RuH(PF2)2(PF3)2* → RuH(PF2)(PF3)2* + PF2* on Ru(0001) | RPBE//rev-vdW-DF2 (remark: this method puts whole depositions too far uphill; a bond is so stretched that an adsorbate may be little more than its pieces) | ΔE of reaction with adsorbates at infinite separation -0.36 eV
bare molybdenum(110), reaction MoCl5 → MoCl4* + Cl* at a full inhibitor layer of bis(dimethylamino)dimethylsilane (bound by SiMe2(NMe2)2 → SiC6H17N2* + ½ H2; 2.0 per nm²), A = 1.54 nm² per cell | r2SCAN+rVV10 (remark: not checked against measurements; other bonds change too; the inhibitors move aside, over an unknown barrier) | ΔE_rxn (separated reactants → adsorbed products) -6.41 eV